formula  space group  case  theory  remark  result
splitting of adsorbed SiH4 into adsorbed SiH3 and one hydrogen adatom on Si-terminated Mo3Si(110) with silicon predeposited at an areal density of 17.7 atoms/nm²  -  periodic surface cell of 1.35 square nanometres  RPBE//rev-vdW-DF2  the saddle has no imaginary mode on a rigid slab; the search may have missed a lower arrangement of the layer; the reactant is unbound in this method, so this means little  intrinsic activation energy of the surface step, from the adsorbed reactant 0.87 eV
a-In–Ga–Zn–O with cation ratio In:Ga:Zn = 2:1:1  -  O atom (neighbours Ga at 1.90 Å (which has 4 O), In at 2.11 Å (5 O), In at 2.21 Å (6 O), Zn at 2.25 Å (5 O); 3.72 Å from the defect) at an O vacancy (charge 0; the missing O was bonded to 2 In, 1 Ga and 1 Zn; nearest metals Ga at 2.2 Å, Zn at 2.2 Å, In at 2.3 Å, In at 2.6 Å and In at 3.0 Å)  LAK with a full core hole on r2SCAN geometries  such values missed their lab check; a learned potential made the glass; includes a lasting rearrangement of the glass  O K-edge absorption onset shift relative to the same atom without the defect 0.36 eV; change in oxygen K-edge X-ray absorption centroid energy from that of the same atom without the defect -0.12 eV
tetragonal Al2SbAs  P-4m2, No. 115  Si replacing Sb, ordered alloy, chemical potentials referenced to the elemental phases  r2SCAN+rVV10 with HSE06 band edges  not checked against measurements  formation energy with the Fermi level at midgap 1.08 eV; lowest-formation-energy charge state at midgap -1 e
Zn2SnO4 (P4122) with 25% of the Sn sites occupied by Ta (3.1×10²¹ cm⁻³)  -  periodically doped with neutral impurities, r2SCAN cell parameters from before doping  r²SCAN  not checked against measurements  ⟨Δa/a⟩ expected on full cell relaxation 0.437 %; strain along the c axis if the cell were allowed to relax 0.234 %; basal-plane strain upon cell relaxation 0.538 %; Δa/a per unit doping concentration 1.42 Å^3; computed ΔE_g from dopant-induced strain only -0.048 eV
one zirconium atom on free-standing monolayer 1H-WS2 with oxygen in place of one sulfur of the upper face  -  adsorbed from above, 81-atom sheet supercell  HSE06+rVV10 on r2SCAN+rVV10 geometries  -  highest occupied molecular orbital (HOMO) energy with respect to the vacuum on the atom's side of the sheet -4.25 eV; E_LUMO − E_vac (atom side) -3.51 eV
a single Ag adatom at a B step (with a triangular microfacet) of Pd(111)  -  -  RPBE  the same calculation in r2SCAN+rVV10 missed its lab check on metal adatoms; the slab's magnetism may be an artefact  E_ad at the lower side of the step edge (isolated-atom reference, negative = stable) -2.267 eV
clean (0001)-oriented α-Al2O3 surface  -  N atom (in NH2; bonded to 2 H, and to Al of the surface) of the adsorbed product of the step NH3 → NH2* + H* (NH3 dissociates at a bond to H), adsorption density 0.73 nm⁻²  HSE06 ΔSCF on r2SCAN+rVV10 geometries  not checked against measurements; the product may have lower forms  N 1s CLS relative to N coordinated to 3 H in an isolated NH3 molecule -3.19 eV
aminated monoclinic-phase HfO2(001) surface with 3.8 nm⁻² bridging NH2 plus 3.8 nm⁻² bridging OH  -  band of the twist of NH2 bonded to two Hf (mixed with the wag of NH2 bonded to two Hf; one mode per cell) at the reacting site before the step N-H* + SiMe3(NMe2) → N-SiMe3* + HNMe2, slab model with a cell area of 1.1 nm²  r2SCAN+rVV10  less sure, as it couples to atoms that were held  participation of the named motion in the band 69 %
Nb diffusion along the Σ11 (113)[1-10] symmetric tilt grain boundary in fcc Rh  -  -  r²SCAN  this method missed its lab check  activation energy for migration of the Nb–vacancy pair on Rh sites along [1-10] 0.96 eV; activation energy for migration of the Nb–vacancy pair on Rh sites along [33-2] 1.91 eV
Ti substituting for Si at the coincidence interface of tetragonal WSi2(110) with Ti-terminated TiN(111)  -  0.71 nm² of interface per solute atom, surface cell ratio 4:9, relative rotation 0.2°, residual TiN strain 1.2% / 0.4%  PBEsol  not checked against measurements; an idealized interface, with no sites tried inside the TiN  ΔE_seg for the lowest-energy segregation site, bulk WSi2 substitutional reference (negative = attractive) -0.74 eV
bixbyite indium(III) oxide  Ia-3, No. 206  F at an interstitial site, charge state -1, C3 symmetry  RPBE at r2SCAN's lattice  -  average distance between the defect F and its 3 neighbouring In atoms in a supercell of 80 lattice sites sampled at a single k-point 2.230 Å
perovskite CaTiO3 with 1 Na for Ca and 1 Nb for Ti in 8 formula units  -  one quasi-random cell, stress-free, space group P1, pseudocubic axes a ≤ b ≤ c  r2SCAN+rVV10  this method missed its lab check; the perovskite cell's tilts and polarity may come from its cation order; the cell is polar, so this may be a frozen ferroelectric's response; its force constants are noisier than usual  ω_soft (E ∥ a) 100 cm⁻¹; soft-mode frequency (E ∥ b) 60 cm⁻¹; soft TO mode frequency for E ∥ c 98 cm⁻¹; relative contribution of the soft mode to the lattice dielectric constant along a 0.35; relative contribution of the soft mode to the lattice dielectric constant along b 0.63; soft-mode fraction of the ionic dielectric constant along c 0.11
gaseous MnCp(CO)(SMe2)  -  name: carbonyl(cyclopentadienyl)(dimethyl sulfide)manganese  binary-encounter-Bethe (BEB) theory on G0W0 levels//ωB97X-D3(BJ)  not checked against measurements  total electron-impact ionization cross section at the peak 30.7 Å²; peak position of the electron-impact ionization cross section 76 eV
the reaction Mo(CH2CHCH2)Cp(CO)2* → MoCp(CO)2* + CH2CHCH2* on Mo(321) precovered with 6.6 CO per nm²  -  1.67 nm² cell  optB88-vdW//rev-vdW-DF2  the same calculation in rev-vdW-DF2 missed its lab check on clean surfaces' barriers; an adsorbate's ring lies on the surface, and has nearly left its metal; the barrier may be far too high, as the path may not begin at the reactant's lowest pose; the saddle is mainly another motion than the bond's breaking  intrinsic activation energy of the surface step, from the adsorbed reactant 0.61 eV
tungsten (100) surface, bare before adsorption, with 5.0 × 10¹⁴ F atoms/cm² adsorbed  -  reaction HF(g) → F(surface) + 1/2 H2(g), in-plane supercell area: 0.80 nm2  RPBE//r2SCAN+rVV10  r2SCAN+rVV10 missed its lab check; r2SCAN+rVV10's magnetism here may be an artefact  average ΔE of reaction over the coverage range from zero to the present coverage -1.61 eV
m-zirconium dioxide  -  Te replacing O, charge -1, spin 1/2, on the O site with 3 Zr at a mean 2.09 Å, about C1 symmetry, nucleus: Zr with 7 O at 2.04 to 2.30 Å, 3.07 Å from the atom with the most spin  PBEsol on HSE06 geometries  hardly checked against measurements for such a metal; much of the isotropic part may be the PAW potential's error; the isotropic part is numerically unsure by about 3 MHz; the orbital term is left out, and may be large; the isotropic part lacks core polarization  ⁹¹Zr isotropic hyperfine coupling constant 22.7 MHz
rhombohedral gallium(III) oxide  R-3c, No. 167  corundum prototype, shear system (0001)[2-1-10], all other strains free to relax  PBEsol  -  true shear stress τ at γ = 15.8% 9.43 GPa; true shear stress τ at γ = 16.6% 9.19 GPa; true shear stress τ at γ = 17.5% 4.74 GPa
first transition state in the aqueous cleavage of the Si-Si bond of SiF3-SiH2CH3 (a cluster model of carbon-doped silicon) by OH⁻  -  3 further explicit waters, etchant at 1 mol/L, associative path; at this point: Si-O forms and 2 H transfers  B3LYP-D4/C-PCM  -  length of the Si–Si bond to the leaving group 2.332 Å; imag. freq. (abs. value) 734 cm⁻¹; length of the forming Si–O bond 2.423 Å; angle between the forming bond and the leaving-group bond 80 deg
indium(III) phosphide  -  Ni replacing In, -1 charge state with 2 unpaired e⁻  PBEsol (partly with r2SCAN force constants) + T-matrix  not checked against measurements; the defect's scattering is probably a little low; a charged defect's resonance can depend on the cell's size; leaves out scattering by the defect's spin or reorientation; from a small supercell, whose images affect the defect strongly; sensitive to a small gap between the defect's levels  first (lowest) phonon-scattering resonance frequency, from phase shifts, whether sharp or broad 1.1 THz
gas-phase conversion of SnCl4 to Sn(CH3CH2O)Cl3 via protonolysis by CH3CH2OH with release of HCl  -  -  r2SCAN-D4//ωB97X-D3(BJ)  -  ΔH of reaction at 298 K 44.5 kJ mol⁻¹
monolayer of MoS2, then modified (S replaced by Cl: 2.9 per nm²)  -  recoil ejection of MoCl from the surface, kick along the outward normal to the group MoCl as a whole with ligands that it shared with its neighbours, which has 4 Mo-S, 1 Mo-Cl and 2 Cl-Mo bonds to the surface and whose Mo lies 1.90 Å below the highest atom, 1.40 nm² cell at 0 K  r²SCAN  on a coarse k-mesh that may miss the band edges  computed initial band gap of the slab (before the kick) 0.36 eV
gallium(III) phosphide  -  Os replacing Ga, charge 0, spin 1/2, about C3v symmetry, nucleus: P with 1 Os at 2.27 Å and 3 Ga at 2.37 to 2.40 Å, 2.27 Å from the atom with the most spin, mean of 3 alike  DD-PBE0 on HSE06 geometries  -  integrated spin magnetization in the atom's Voronoi volume 0.040 electrons
bare β-Si3N4(0001)  -  O atom (in CHO; bonded to C, and to Si of the surface) of reacted HCOOH (split into OH (on Si) and CHO (on N and Si)), coverage 0.67 per nm²  r2SCAN ΔSCF on r2SCAN+rVV10 geometries  its lab check passed, but had no case like this; the surface is metastable, as it has a lower form; other products may be lower; less sure, as electrons probably drifted into a level that the hole pulls down  E_B(O 1s) (adsorbate-free surface E_vac = 0, calibrated to one experimental line) 539.07 eV
hexagonal hafnium diboride  P6/mmm, No. 191  Zn impurity, chemical potentials bounded by the elemental phases or spontaneous vacancy formation, competing compounds not considered  optB86b-vdW on r2SCAN geometries  not checked against measurements; may not be converged with the cell's size; this route is in doubt  equilibrium activation energy for diffusion by the interstitial mechanism, relative to its most stable site (Hf-rich limit) 10.16 eV; equilibrium activation energy for diffusion by the interstitial mechanism, relative to its most stable site (B-rich limit) 10.26 eV